## (0001)-oriented β-Si<sub>3</sub>N<sub>4</sub> with 6.0 NH<sub>2</sub> and 6.0 NH surface species per nm², band of the Si-N stretch of NH2 bonded to Hf and Si (mixed with the motion of the slab's own bonds; 4 modes per cell) at the reacting site before the step N-HfCl3* + NH3 → N-HfCl2(NH2)* + HCl (earlier: HfCl4 binds at N-H and loses Cl as HCl), A<sub>cell</sub> = 1.5 nm²
rev-vdW-DF2 results
remark: such values missed their lab check in r2SCAN+rVV10
intensity-weighted centroid of the harmonic frequencies: 775 cm⁻¹